When a C atom (in C3H10NSi; bonded to 3 H and Si; one of 3 alike) of reacted SiMe3(NHSiMe3) (split into C3H9Si (on O) and C3H10NSi (on Hf)) on bare monoclinic HfO2(-111) (coverage 0.76 per nm²) is calculated with PBEsol ΔSCF on r2SCAN+rVV10 geometries (remark: its lab check passed, but had no case like this; other products may be lower), the C 1s XPS peak position on a binding-energy scale zeroed at the adsorbate-free surface's vacuum level and calibrated with one measured line is 289.20 eV.
When the gas-phase reaction WOCl4(NHMe2) → WOCl4 + HNMe2 is calculated with a collision-limit estimate on r2SCAN-D4//PBE0-D3(BJ) (remark: not checked against measurements), the upper-limit estimate of log10(k<sub>∞</sub> / s⁻¹) at T = 200 °C is 8.5, the upper-limit estimate of log10(k<sub>∞</sub> / s⁻¹) at T = 300 °C is 10.3 and the upper-limit estimate of log10(k<sub>∞</sub> / s⁻¹) at T = 400 °C is 11.5.
We ran r2SCAN on a Zn atom (bonded to 4 O; 3.86 Å from the defect) at an O vacancy holding two H (charge 0; as two H on metals; the missing O was bonded to 3 In; nearest metals In at 1.9 Å, In at 2.2 Å, In at 2.3 Å, Zn at 2.9 Å and Zn at 3.2 Å) in amorphous oxide with a metal composition of In:Ga:Zn = 4:2:3 (remark: not checked against measurements; a learned potential made the glass; with the core hole its sign may differ) and found that its initial-state Zn 1s core-level binding energy shift relative to the Zn average in the defect-free film is 0.13 eV and its ΔE<sub>B</sub>(Zn 1s, initial state) with respect to the same site in the defect-free cell is -0.05 eV.
When the reaction HfCpCl3 → C5H4Cl3Hf* + H* (by C-H scission; HfCpCl3 = trichloro(cyclopentadienyl)hafnium) on bare tungsten(110) (1.13 nm² cell) is calculated with rev-vdW-DF2//r2SCAN+rVV10 (remark: r2SCAN+rVV10 missed its lab check on barriers; a lower path may exist), the transition-state energy relative to the separated reactants is -2.45 eV.
When N randomly substituted for C in TaC (Fm-3m, No. 225) (2.9 per 100 lattice sites, or 6% of the C sites, atoms at rest, averaged over directions) is calculated with LDA + Kubo-Greenwood on PBEsol geometries (remark: not checked against measurements; the extrapolation to zero broadening is over 20% unsure), the residual resistivity ρ<sub>0</sub> is 7.8 μΩ-cm and the specific residual resistivity of the defects ρ<sub>0</sub>/c is 2.7 μΩ cm per % of sites.
When gaseous Co(CO)(NO)(PH3) (name: carbonyl(nitrosyl)(phosphine)cobalt) is calculated with ωB97M-V//ωB97X-D3(BJ) (remark: not checked against measurements; spin-contaminated), the ionization energy (adiabatic) is 6.70 eV, the EA_vert is 0.54 eV and the EA (adiabatic) is 0.95 eV.
We ran PBE0-D3(BJ) on gaseous Hf(SiH3)(NMe2)3 and found that its molecular dipole moment is 3.90 D, its energy of the highest occupied molecular orbital is -6.31 eV, its theoretical HOMO–LUMO gap is 5.91 eV, its vibrational zero-point energy is 703.4 kJ/mol, its standard entropy S° at 298 K is 586 J/(mol K) and its harmonic wavenumber of the strongest infrared band is 2135 cm^-1.
We ran a collision-limit estimate on PBE0-D3(BJ) on the gas-phase reaction Os(CO)3 → Os(CO)2 + CO (remark: not checked against measurements; spin-orbit coupling is treated only roughly; a ground state's spin is unsure) and found that its upper-limit estimate of log10(k<sub>∞</sub> / s⁻¹) at T = 200 °C is -8.5, its upper-limit estimate of log10(k<sub>∞</sub> / s⁻¹) at T = 300 °C is -4.1 and its upper-limit estimate of log10(k<sub>∞</sub> / s⁻¹) at T = 400 °C is -1.1.
We ran r2SCAN on PBEsol geometries on Mo randomly substituted for Al in Al<sub>8</sub>Mo<sub>3</sub> (C2/m, No. 12) (6.1 per 100 lattice sites, or 8% of the Al sites) and found that its approximate Al share of the projected DOS at the Fermi level is 7 % and its approximate Mo share of the projected DOS at the Fermi level is 93 %.
We ran PBEsol on Al<sub>0.67</sub>Sc<sub>0.33</sub>N with 16.7% cation-site La doping in the layered-hexagonal (h-BN-type) phase, layers held planar (clamped to the wurtzite phase's (0001) plane at +1% biaxial strain, one quasi-random Al24Sc16La8N48 cell) (remark: not checked against measurements) and found that its ΔE vs. wurtzite film is 177.1 meV per formula unit.
We ran RPBE ΔSCF on r2SCAN+rVV10 geometries on a surface Ru atom (bonded to 9 Ru, and to C and Si of the adsorbate; 0.2 Å above the adsorbate-free surface's top heavy atom) beside reacted SiMe3F (split into C2H6FSi (on Ru) and CH3 (on Ru)) on clean (0001) surface of ruthenium (coverage 0.99 per nm²) (remark: its lab check passed, but had no case like this; other products may be lower) and found that its ruthenium 3d5/2 electron binding energy below the Fermi level after calibration against a single experimental peak is 279.79 eV and its Ru 3d5/2 binding energy shift relative to the substrate peak is -0.21 eV.
When the gas-phase protolysis Rh(C2H4)2Cp + HI → Rh(C2H4)2I + CpH is calculated with PW6B95-D3(BJ)//ωB97X-D3(BJ) (remark: the same calculation in ωB97M-V missed its lab check on transition metals' reaction enthalpies), the ΔH<sub>rxn</sub> at 298 K is 62.8 kJ/mol.
We ran r2SCAN-D4//ωB97X-D3(BJ) on e + B(SiH<sub>3</sub>) → B+ + SiH<sub>3</sub>- + e (ion-pair production, gas phase) (remark: not checked against measurements; a structure keeps a stray imaginary mode) and found that its thermodynamic threshold energy at 0 K is 10.00 eV.
When one Ni adatom on free-standing monolayer 1H-MoS<sub>2</sub> with a 21.8° pentagon-heptagon tilt boundary containing Mo-Mo bonds is calculated with RPBE on r2SCAN+rVV10 geometries (remark: not checked against measurements; assumes that the spin changes freely; leaving the opening costs more), the through-sheet diffusion barrier from where the atom lands is 1.11 eV.
We ran PBEsol ΔSCF on r2SCAN+rVV10 geometries on a C atom (in C10H9Ru; bonded to 2 C and Ru, and to Ir of the surface) of the adsorbed product of the step RuCp2 → C10H9Ru* + H* (RuCp2 dissociates at a C-H bond of a ring) on Ir(111) slab with a p(2×2) array of O adatoms in threefold fcc positions (¼ monolayer) (coverage 0.98 per nm²) (remark: its lab check passed, but had no case like this; the product may have lower forms) and found that its carbon 1s electron binding energy below the Fermi level after calibration against a single experimental peak is 283.86 eV.
We ran RPBE + harmonic transition-state theory on rescaled rev-vdW-DF2 geometries and vibrations on hydrogen outdiffusion at the copper (111) surface (the most weakly bound atom of an adsorbed layer of 15.8 H atoms/nm² (8 per cell), with the others left on the surface, from its most stable site 2.15 to 4.3 Å deep to that up to 2.15 Å deep, no tunneling) (remark: not checked against measurements; the saddle leads to a state with another adatom moved) and found that its decadic logarithm of the 200 °C rate coefficient in s⁻¹ is 10.6, its decadic logarithm of the 300 °C rate coefficient in s⁻¹ is 11.0 and its decadic logarithm of the 400 °C rate coefficient in s⁻¹ is 11.3.